SevenNet-0 (machine-learned potential) gives La₆Co₂Pt (P-31m) (in the unit cell of La₆Co₂Ni) (remark: doubtful: it relaxed to a cell whose proportions differ from the given one's by over 8%) an elastic stiffness constant C11 of 33.56 GPa, an elastic stiffness constant C12 of 38.56 GPa, an elastic stiffness constant C13 of 32.79 GPa, an elastic stiffness constant C33 of 49.40 GPa and an elastic stiffness constant C44 of 4.88 GPa.
SevenNet-0 (machine-learned potential) gives PtNi₇Ge₄ (P-3m1) an elastic stiffness constant C11 of 205.0 GPa, an elastic stiffness constant C12 of 226.3 GPa, an elastic stiffness constant C13 of 119.5 GPa, an elastic stiffness constant C33 of 222.1 GPa and an elastic stiffness constant C44 of 13.20 GPa.
PET-OMat-S+D3(BJ) (machine-learned potential) predicts that He (P63/mmc) (at 1.5 GPa) has an elastic stiffness constant C11 of 31.03 GPa, an elastic stiffness constant C12 of 46.70 GPa, an elastic stiffness constant C13 of 7.64 GPa, an elastic stiffness constant C33 of 40.88 GPa and an elastic stiffness constant C44 of 2.86 GPa.
MACE-MPA-0 (machine-learned potential) predicts that LaAgS (P4/nmm) has an elastic stiffness constant C11 of 48.67 GPa, an elastic stiffness constant C12 of 35.23 GPa, an elastic stiffness constant C13 of 31.98 GPa, an elastic stiffness constant C33 of 77.55 GPa and an elastic stiffness constant C44 of -106.3 GPa.
PBEsol predicts that SnZnSe₂ (I-42d) (remark: doubtful: the cell is unstable against strain in DFT) has an elastic stiffness constant C11 of 107.3 GPa, an elastic stiffness constant C12 of 68.03 GPa, an elastic stiffness constant C13 of 33.19 GPa, an elastic stiffness constant C33 of 27.25 GPa and an elastic stiffness constant C44 of 7.83 GPa.
r²SCAN gives ScMnC₂ (P4/nmm) (remark: doubtful) an elastic stiffness constant C11 of 263.9 GPa, an elastic stiffness constant C12 of 128.3 GPa, an elastic stiffness constant C13 of 82.64 GPa, an elastic stiffness constant C33 of 454.3 GPa and an elastic stiffness constant C44 of -90.17 GPa.
PBEsol gives AgTaF6 (P42/mcm) an elastic stiffness constant C11 of 50.98 GPa, an elastic stiffness constant C12 of 32.12 GPa, an elastic stiffness constant C13 of 27.43 GPa, an elastic stiffness constant C33 of 46.30 GPa and an elastic stiffness constant C44 of -2.74 GPa.
PBEsol predicts that W (Fm-3m) (remark: doubtful: the cell is unstable against strain in DFT) has an elastic stiffness constant C11 of 74.63 GPa, an elastic stiffness constant C12 of 424.9 GPa and an elastic stiffness constant C44 of -138.2 GPa.
rigid-ion Morse (force field) predicts that Ba₂ZnO₃ (P-3m1) (remark: doubtful: it relaxed to a cell whose proportions differ from the given one's by over 8%) has an elastic stiffness constant C11 of 24.16 GPa, an elastic stiffness constant C12 of 119.8 GPa, an elastic stiffness constant C13 of 54.47 GPa, an elastic stiffness constant C33 of 155.3 GPa and an elastic stiffness constant C44 of 45.36 GPa.
PBEsol predicts that LaLi₃Al₂ (P6/mmm) (remark: doubtful: the cell is unstable against strain in DFT) has an elastic stiffness constant C11 of 27.33 GPa, an elastic stiffness constant C12 of 75.63 GPa, an elastic stiffness constant C13 of 14.46 GPa, an elastic stiffness constant C33 of 64.88 GPa and an elastic stiffness constant C44 of 27.79 GPa.
PBEsol predicts that MnCo₂PtNi₄ (P4/mmm) has an elastic stiffness constant C11 of 286.0 GPa, an elastic stiffness constant C12 of 187.8 GPa, an elastic stiffness constant C13 of 160.9 GPa, an elastic stiffness constant C33 of 310.6 GPa, an elastic stiffness constant C44 of 143.3 GPa and a Poisson's ratio (Hill) of 0.290.
PET-OMAD-S (machine-learned potential) gives RbMgAs (P4/nmm) (in the unit cell of RbMgSb) an elastic stiffness constant C11 of 34.77 GPa, an elastic stiffness constant C12 of -1.23 GPa, an elastic stiffness constant C13 of -0.26 GPa, an elastic stiffness constant C33 of -0.27 GPa and an elastic stiffness constant C44 of 8.17 GPa.
PET-OMat-S+D3(BJ) (machine-learned potential) gives Na₂ZnSiTe₄ (I-4) (remark: doubtful: the cell is unstable against strain in DFT) an elastic stiffness constant C11 of 50.13 GPa, an elastic stiffness constant C12 of 23.83 GPa, an elastic stiffness constant C13 of 18.01 GPa, an elastic stiffness constant C33 of 23.33 GPa and an elastic stiffness constant C44 of 13.84 GPa.
SevenNet-0 (machine-learned potential) predicts that Sc₄CGa₂ (I4/mmm) (in the unit cell of Y₄CGa₂) (remark: doubtful: it relaxed to a cell whose proportions differ from the given one's by over 8%) has an elastic stiffness constant C11 of 67.90 GPa, an elastic stiffness constant C12 of 13.59 GPa, an elastic stiffness constant C13 of 12.61 GPa, an elastic stiffness constant C33 of 27.00 GPa and an elastic stiffness constant C44 of -15.76 GPa.
CHGNet 0.3.0 (machine-learned potential) predicts that Ba₃ScCo₂O₉ (P-3m1) has an elastic stiffness constant C11 of 48.11 GPa, an elastic stiffness constant C12 of 192.9 GPa, an elastic stiffness constant C13 of 70.85 GPa, an elastic stiffness constant C33 of 179.6 GPa and an elastic stiffness constant C44 of -136.2 GPa.
PET-MAD-S 1.6 (machine-learned potential) gives MgSnSe₂ (P-6m2) (in the unit cell of MgZnSe₂) an elastic stiffness constant C11 of 110.0 GPa, an elastic stiffness constant C12 of 184.6 GPa, an elastic stiffness constant C13 of 35.86 GPa, an elastic stiffness constant C33 of 162.6 GPa and an elastic stiffness constant C44 of 13.78 GPa.